Simulation summary

Within PBEsol, trigonal GeSi5 (#156) is found to have a ΔE_f of 0.01 eV per atom.
hexagonal SnWTe4 (#187) was studied in rev-vdW-DF2, where its ΔE_f equals 0.03 eV per atom.
Within PBEsol, monoclinic Ge7Si5 (#8) is found to have a ΔE_f of 0.02 eV per atom.
Within PBE, hexagonal GeSiO4 (#187) (remark: doubtful: it includes the strain energy of another functional's geometry) is found to have a ΔE_f of -2.12 eV per atom.
monoclinic Ti3MoSi3Ge (#6) was studied in PBEsol, where its ΔE_f equals -0.47 eV per atom.
monoclinic ScAlGa2N4 (#6) was studied in PBEsol, where its ΔE_f equals -1.06 eV per atom.
A free-standing 2D crystal of WSnSe4 was studied in PET-MAD-S 1.6 (machine-learned potential), where its ΔE_f equals -0.33 eV per atom.
orthorhombic TaCoCuAl (#25) was studied in LDA, where its ΔE_f equals -0.08 eV per atom.
Within LDA, hexagonal AlB2N3 (#194) (remark: doubtful: it includes the strain energy of another functional's geometry) is found to have a ΔE_f of -0.01 eV per atom.
Within PBE, rhombohedral Pb2ZrTiO6 (#160) (remark: doubtful: it includes the strain energy of another functional's geometry) is found to have a ΔE_f of -2.38 eV per atom.
Within PBE, trigonal TiRhAl (#156) is found to have a ΔE_f of -0.46 eV per atom.
trigonal Pt2CuAl2 (#156) was studied in PBEsol, where its ΔE_f equals -0.66 eV per atom.
Within PBE, In2AuSb3 (P-3m1) is found to have a ΔE_f of -0.02 eV per atom.
Within PBEsol, tetragonal La3FeAl2O9 (#123) is found to have a ΔE_f of -3.05 eV per atom.
hexagonal ScAl2P3 (#187) was studied in PET-OMAD-S (machine-learned potential), where its ΔE_f equals -0.71 eV per atom.
Within PBE+U, ErGd2Ni (Pnma) is found to have a ΔE_f of -0.21 eV per atom.
Zr2VRu3Si3 (Amm2) was studied in PBE, where its ΔE_f equals -0.78 eV per atom.
Within PBEsol, NbWN2Br2 (P-6m2) is found to have a ΔE_f of 0.02 eV per atom.
Within PBE+D3(BJ), ZrSSe (P3m1) is found to have a ΔE_f of -1.50 eV per atom.
Within LDA, rhombohedral Ru6GeAs (#166) is found to have a ΔE_f of 0.20 eV per atom.
Within PBEsol, monoclinic In3Ga3Sb2As4 (#6) is found to have a ΔE_f of -0.16 eV per atom.
TaMoN (P4/nmm) was studied in PBE, where its ΔE_f equals -0.76 eV per atom.
Within optB88-vdW, alpha-GeS (remark: doubtful: it includes the strain energy of another functional's geometry) is found to have a ΔE_f of -0.43 eV per atom. Measurements on GeS (Pnma) find a formation enthalpy of -69 kJ/mol (298 K).
Within MACE-MPA-0 (machine-learned potential), monoclinic Nb2W5 (#12) is found to have a ΔE_f of -0.06 eV per atom.